Computed values

crystal & space group & functional & G [GPa] & elastic modulus (E) [GPa] \\
\hline
YFeSi & P4/nmm & DFT (r2SCAN) & 59 & 146 \\
Na$_2$CaSi$_4$ & R$\bar{3}$m & r2SCAN+rVV10 & 19 & 47 \\
AgAlO$_2$ & Pna2$_1$ & r2SCAN+rVV10 & 31 & 87 \\
cubic perovskite CsCaBr$_3$ & - & r2SCAN+rVV10 & 14 & 35 \\